Crystal  Symmetry  System  Theory  Result
indium gallium zinc oxide  P2/m  V(In)-Si(Ga), Ga and Zn arranged in rows, defect of C1 symmetry in the -2 charge state  HSE06 at r2SCAN's lattice  interatomic distance d_Si–O from the defect Si, averaged over 4 adjacent O atoms 1.653 Å
monoclinic hafnium(IV) oxide  -  O(i)-Si(Hf), defect charge -2, O site with CN = 3, C1 point symmetry  PBEsol at r2SCAN's lattice  interatomic distance d_Si–O from the defect Si, averaged over 4 adjacent O atoms 1.675 Å; interatomic distance d_O–Hf from the defect O, averaged over 2 adjacent Hf atoms 2.059 Å